Simulation summary

With PET-MAD (a learned potential), we obtain for a (112̄4) grain boundary in Ru with interstitial C at site 1 a mean segregation energy ΔE_seg per point defect of -1.29 eV, a GB energy of 1.05 J m⁻² and a grain-boundary free volume of 0.443 Å. Calculations on substitutional Sb on Si site 4 of plane 3, with 4 Si nearest neighbors, in sample 14 of an amorphous Ti₀.₅₀Si₀.₅₀ contact to Si with a tunnelling model on HSE06+SOC yield a log₁₀(ρc in Ω·cm²) of -9.22. Calculations on the interfacial N diffusion step in Si(001)/SiO₂ (model B, entry 30, path Si⁰→Si²⁺→O, r(Si-Si) = 2.37 Å, θ(Si-O-Si) = 143°, strain = -2.0%) with HSE06 yield an energy after the jump minus energy before of 4.41 eV and a migration energy of 5.04 eV. With PET-MAD (a learned potential), we obtain for the C-doped Mo Σ7(123) GB (interstitial position 1, 2-fold supercell) a mean segregation energy ΔE_seg per point defect of -1.69 eV, a GB energy of 1.01 J m⁻² and a grain-boundary free volume of 0.246 Å. Calculations on substitutional S on Si site 5 (3 Ti and 2 Si neighbours) in plane 1 of the a-Ti₀.₅₀Si₀.₅₀/Si contact (wide sample 4) with HSE06+SOC yield a bulk-to-site segregation energy of -2.33 eV and a change in electron Schottky barrier height of -0.029 eV. With LDA (CP2K, unrelaxed, minimal basis, transmission mesh ang: 130), we obtain for the O-doped Cu Σ3(111) GB (GB model 2, interstitial site 1, 12× supercell) a specific GB resistivity γ of 0.2231 fΩ m². With HSE06+SOC, we obtain for substitutional Ga on Si site 1 of plane 3, with 4 Si nearest neighbors, in sample 3 of an amorphous Co₀.₅₀Si₀.₅₀ contact to Si (remark: the film changed) a bulk-to-site segregation energy of -0.456 eV and a change in electron Schottky barrier height of 0.387 eV. With kinetic Monte Carlo on the mean of r²SCAN and BEEF-vdW, we obtain for chemisorbed O on 1 ML Pt/Ir(111) after dosing 1000 L of O₂ at 350 K an oxygen coverage of 0.00 ML. Calculations on Mo Σ7(123) GB + S_Mo (tight site) with LDA (SIESTA, on a learned potential's structure, single-ζ) yield a specific GB resistivity γ of 1.124 fΩ m². With PET-MAD (a learned potential), we obtain for adsorbed oxygen on a single-layer Cu skin on Ru(0001) (slab strained by -3%) an E_ads(O) at 1/4 ML of -2.71 eV, a differential Ead of O (θ from 1/4 to 1/2 ML) of -1.63 eV, an adsorption energy of oxygen on increasing the coverage from 1/2 to 1 ML of -0.0614 eV and a perpendicular O vibrational frequency at 1/4 ML of 422 1/cm. With r²SCAN (CP2K, on a learned potential's structure), we obtain for the Cu Σ19(331) GB with interstitial Si at site 1 a specific GB resistivity γ of 0.5248 fΩ m². With HSE06 (CP2K, on a learned potential's structure), we obtain for the H jump along Si(0)-Si(+1)-O (entry 16, Si-Si distance 2.34 Å, Si-O-Si angle 139°) in model A of the Si(001)-SiO₂ interface with a net charge of +1 a defect formation energy E_form (atom referenced to its energy in c-Si, reference host in the same charge state) of -1.22 eV and an energy after the jump minus energy before of -0.382 eV. With the mean of r²SCAN and BEEF-vdW, we obtain for adsorbed oxygen on a single-layer Co skin on Re(0001) (slab strained by -3%) an E_ads(O) at 1/4 ML of -2.96 eV, a differential Ead of O (θ from 1/4 to 1/2 ML) of -2.22 eV, an adsorption energy of oxygen on increasing the coverage from 1/2 to 1 ML of -1.36 eV and a surface–subsurface layer swap energy with adsorbed O of 0.007 eV/atom. With r²SCAN (VASP, relaxed, force limit: 0.01), we obtain for Ga for Si in plane 2 (site 1, with 4 Si as neighbours) at a contact of amorphous Ti0.50Si0.50 on Si, sample 23 a bulk-to-site segregation energy of -0.455 eV, a change in electron Schottky barrier height of 0.218 eV and an excess volume introduced by the dopant of -0.185 Å³. Calculations on Mo Σ3(112) GB + V_Mo (tight site, 2× cell) with r²SCAN (our DFT code, relaxing) yield a mean segregation energy ΔE_seg per point defect of -0.52 eV, a GB energy of 2.29 J m⁻², a grain-boundary free volume of 0.485 Å and a specific GB resistivity γ of 0.8604 fΩ m². Calculations on chemisorbed O on 1 ML Ru/Pt(111) after dosing 1 L of O₂ at 600 K with kinetic Monte Carlo on BEEF-vdW (Quantum ESPRESSO) yield an oxygen coverage of 0.15 ML.